{"formula": "PbSnSSe", "sg": "Pmm2", "case": "neutral Pb antisite on the Sn site (PbSn), 32-atom simulation cell", "xc": "PBE", "calculated gap between the highest occupied and lowest unoccupied levels [eV]": 0.091}